Computed values

Q: What does DFT-PBEsol give for rhombohedral NiCoMn₅ [R3m]?
A: The E_form is 0.02 eV per atom.

Task: estimate the optPBE-vdW result for orthorhombic SnCdZn₆Ca₈ [Cmmm] (remark: doubtful: it includes the strain energy of another functional's geometry).
Answer: E_form -0.39 eV per atom